Computed values

At the PBEsol level, a neutral vacancy on the Ti sublattice in ordered Zr0.5Ti0.5H2 (C2/m) (24-atom cell) (remark: doubtful: the average over energy may be far from the value at the Fermi level itself, and can even change the other way) shows a density of states within about 0.4 eV of the Fermi level of 0.290 states/eV per atom.